Formula & Space group & Case & Functional & Result & experiment \\
\hline
SrAl$_2$Ga$_2$S$_7$ & P-1, no. 2 & - & HSE06 hybrid DFT & heat of formation -1.24 eV/atom & - \\
ScSb$_2$Se$_2$S$_2$Br & C2/m, no. 12 & +2% uniaxial strain along [010] & DFT-LDA & lowest zone-center optical phonon frequency (negative if imaginary) 48.29 cm-1 & - \\
Al$_2$CO & P-4m2, no. 115 & - & DFT-LDA & average volume per atom 11.0 A^3/atom & - \\
BaSnS$_2$ & P2$_1$/m, no. 11 & - & PET-OMAD-S (machine-learned potential) & lowest zone-center optical phonon frequency (negative if imaginary) 29.77 cm-1 & - \\
HgZn$_3$Se$_2$Te$_2$ & P3m1, no. 156 & +1.5% uniaxial strain along [11-20] & DFT (PBEsol) & E$_{strain}$ 0.886 meV/atom; uniaxial stress (+ tensile, − compressive) 0.753 GPa & - \\
AlB2P3 & P3m1 & at 4 GPa & r²SCAN+D3(BJ)-ATM & average volume per atom 13.9 A^3/atom & - \\
In2O3 & P-421c & - & r2SCAN meta-GGA & crystal density 6.015 g/cm³; mean nearest-neighbour (NN) spacing 2.073 Å; unit-cell parameter a 7.328 Å; unit-cell edge length c 5.708 Å; avg. NN distance at the In site (5 neighbors) 2.131 Å & In2O3 (phase not stated): density = 7.179 g/cm³ (cubic) \\
Ca$_2$PdAu & Fm-3m, no. 225 & - & AM05 & average volume per atom 22.1 A^3/atom & - \\